Calculated properties

DD-PBE0 on HSE06 geometries predicts that O on As's site next to a vacancy of Ga in zinc-blende GaAs (F-43m) (charge -1, spin 1/2, about Cs symmetry, nucleus: As with 3 Ga at 2.43 to 2.47 Å, with the most spin, mean of 2 alike) (remark: the isotropic part lacks core polarization) has a Fermi contact hyperfine constant of ⁷⁵As of 331 MHz and an axial hyperfine interaction parameter b for ⁷⁵As (where A∥ = a + 2b) of 76.2 MHz.